Mn monomer at an A step (square microfacet) on Ni(111) / RPBE (remark: the same calculation in r2SCAN+rVV10 missed its lab check on barriers) / upper-terrace surface diffusion activation energy, hop mechanism: 0.053 eV / edge-diffusion activation barrier at the lower step edge (hop mechanism): 0.249 eV / energy barrier for an adatom at the upper step edge to hop down to the lower terrace: 0.505 eV / Ehrlich-Schwoebel (ES) barrier, hopping mechanism, as descent saddle minus terrace saddle: 0.542 eV / descent saddle-point energy for the exchange mechanism, relative to the upper-edge adsorption site: 0.520 eV / ES barrier for descent by exchange, E_saddle(step) − E_saddle(terrace): 0.557 eV
single Sb adatom at a densely packed step edge of Rh(100) / PBEsol (remark: the same calculation in r2SCAN+rVV10 missed its lab check on barriers) / upper-terrace surface diffusion activation energy, hop mechanism: 1.056 eV / edge-diffusion activation barrier at the lower step edge (hop mechanism): 0.614 eV / energy barrier for an adatom at the upper step edge to hop down to the lower terrace: 1.413 eV / Ehrlich-Schwoebel (ES) barrier, hopping mechanism, as descent saddle minus terrace saddle: 0.422 eV / descent saddle-point energy for the exchange mechanism, relative to the upper-edge adsorption site: 1.524 eV / ES barrier for descent by exchange, E_saddle(step) − E_saddle(terrace): 0.534 eV
isolated Fe atom adsorbed at the B-type ledge of Au(111) (triangular microfacet geometry) / PBEsol (remark: the same calculation in r2SCAN+rVV10 missed its lab check on barriers) / upper-terrace surface diffusion activation energy, hop mechanism: 0.078 eV / edge-diffusion activation barrier at the lower step edge (hop mechanism): 0.418 eV / energy barrier for an adatom at the upper step edge to hop down to the lower terrace: 0.579 eV / Ehrlich-Schwoebel (ES) barrier, hopping mechanism, as descent saddle minus terrace saddle: 0.423 eV / descent saddle-point energy for the exchange mechanism, relative to the upper-edge adsorption site: 0.073 eV / ES barrier for descent by exchange, E_saddle(step) − E_saddle(terrace): -0.083 eV
a single Pt adatom at a close-packed step of Ag(100) / r²SCAN+rVV10 (remark: this method missed its lab check on barriers; the adatom is metastable, as it's lower once it enters or rearranges the surface) / upper-terrace surface diffusion activation energy, hop mechanism: 1.095 eV / edge-diffusion activation barrier at the lower step edge (hop mechanism): 0.588 eV / energy barrier for an adatom at the upper step edge to hop down to the lower terrace: 1.529 eV / Ehrlich-Schwoebel (ES) barrier, hopping mechanism, as descent saddle minus terrace saddle: 0.447 eV / descent saddle-point energy for the exchange mechanism, relative to the upper-edge adsorption site: 0.349 eV / ES barrier for descent by exchange, E_saddle(step) − E_saddle(terrace): -0.733 eV
Fe monomer at an A step (square microfacet) on Pd(111) / RPBE (remark: the same calculation in r2SCAN+rVV10 missed its lab check on barriers; the adatom is metastable, as it's lower once it enters or rearranges the surface; the slab's magnetism may be an artefact) / upper-terrace surface diffusion activation energy, hop mechanism: 0.114 eV / edge-diffusion activation barrier at the lower step edge (hop mechanism): 0.563 eV / energy barrier for an adatom at the upper step edge to hop down to the lower terrace: 0.636 eV / Ehrlich-Schwoebel (ES) barrier, hopping mechanism, as descent saddle minus terrace saddle: 0.631 eV / descent saddle-point energy for the exchange mechanism, relative to the upper-edge adsorption site: 0.050 eV / ES barrier for descent by exchange, E_saddle(step) − E_saddle(terrace): 0.046 eV
Nb monomer at an A step (square microfacet) on Ru(0001) / r²SCAN+rVV10 (remark: this method missed its lab check on barriers; the slab's magnetism may be an artefact) / upper-terrace surface diffusion activation energy, hop mechanism: 0.479 eV / edge-diffusion activation barrier at the lower step edge (hop mechanism): 0.885 eV / energy barrier for an adatom at the upper step edge to hop down to the lower terrace: 0.903 eV / Ehrlich-Schwoebel (ES) barrier, hopping mechanism, as descent saddle minus terrace saddle: 0.865 eV / descent saddle-point energy for the exchange mechanism, relative to the upper-edge adsorption site: 0.271 eV / ES barrier for descent by exchange, E_saddle(step) − E_saddle(terrace): 0.233 eV
single Nb adatom at a densely packed step edge of V(110) / RPBE (remark: the same calculation in r2SCAN+rVV10 missed its lab check on barriers) / upper-terrace surface diffusion activation energy, hop mechanism: 0.147 eV / energy barrier for an adatom at the upper step edge to hop down to the lower terrace: 1.400 eV / Ehrlich-Schwoebel (ES) barrier, hopping mechanism, as descent saddle minus terrace saddle: 1.362 eV / descent saddle-point energy for the exchange mechanism, relative to the upper-edge adsorption site: 0.138 eV / ES barrier for descent by exchange, E_saddle(step) − E_saddle(terrace): 0.100 eV
single Mn adatom at a densely packed step edge of Al(100) / r²SCAN+rVV10 (remark: this method missed its lab check on barriers; the adatom is metastable, as it's lower once it enters or rearranges the surface) / upper-terrace surface diffusion activation energy, hop mechanism: 0.686 eV / edge-diffusion activation barrier at the lower step edge (hop mechanism): 0.343 eV / energy barrier for an adatom at the upper step edge to hop down to the lower terrace: 0.962 eV / Ehrlich-Schwoebel (ES) barrier, hopping mechanism, as descent saddle minus terrace saddle: 0.213 eV / descent saddle-point energy for the exchange mechanism, relative to the upper-edge adsorption site: 0.299 eV / ES barrier for descent by exchange, E_saddle(step) − E_saddle(terrace): -0.451 eV
single Zn adatom at a densely packed step edge of Nb(110) / RPBE (remark: the same calculation in r2SCAN+rVV10 missed its lab check on barriers; the slab's magnetism may be an artefact) / upper-terrace surface diffusion activation energy, hop mechanism: 0.101 eV / edge-diffusion activation barrier at the lower step edge (hop mechanism): 0.206 eV / energy barrier for an adatom at the upper step edge to hop down to the lower terrace: 0.293 eV / Ehrlich-Schwoebel (ES) barrier, hopping mechanism, as descent saddle minus terrace saddle: 0.216 eV / descent saddle-point energy for the exchange mechanism, relative to the upper-edge adsorption site: 0.796 eV / ES barrier for descent by exchange, E_saddle(step) − E_saddle(terrace): 0.720 eV
a single Ta adatom at a close-packed step of Pt(100) / PBEsol (remark: the same calculation in r2SCAN+rVV10 missed its lab check on barriers; the adatom is metastable, as it's lower once it enters or rearranges the surface) / upper-terrace surface diffusion activation energy, hop mechanism: 2.054 eV / edge-diffusion activation barrier at the lower step edge (hop mechanism): 1.100 eV / energy barrier for an adatom at the upper step edge to hop down to the lower terrace: 2.377 eV / Ehrlich-Schwoebel (ES) barrier, hopping mechanism, as descent saddle minus terrace saddle: 0.606 eV / descent saddle-point energy for the exchange mechanism, relative to the upper-edge adsorption site: 0.205 eV / ES barrier for descent by exchange, E_saddle(step) − E_saddle(terrace): -1.567 eV
single In adatom at a densely packed step edge of Ir(100) / r²SCAN+rVV10 (remark: this method missed its lab check on barriers) / upper-terrace surface diffusion activation energy, hop mechanism: 0.611 eV / edge-diffusion activation barrier at the lower step edge (hop mechanism): 0.457 eV / energy barrier for an adatom at the upper step edge to hop down to the lower terrace: 0.856 eV / Ehrlich-Schwoebel (ES) barrier, hopping mechanism, as descent saddle minus terrace saddle: 0.307 eV
single Sb adatom at a densely packed step edge of Ta(110) / RPBE (remark: the same calculation in r2SCAN+rVV10 missed its lab check on barriers) / upper-terrace surface diffusion activation energy, hop mechanism: 0.369 eV / edge-diffusion activation barrier at the lower step edge (hop mechanism): 0.568 eV / energy barrier for an adatom at the upper step edge to hop down to the lower terrace: 0.857 eV / Ehrlich-Schwoebel (ES) barrier, hopping mechanism, as descent saddle minus terrace saddle: 0.518 eV / descent saddle-point energy for the exchange mechanism, relative to the upper-edge adsorption site: 0.882 eV / ES barrier for descent by exchange, E_saddle(step) − E_saddle(terrace): 0.544 eV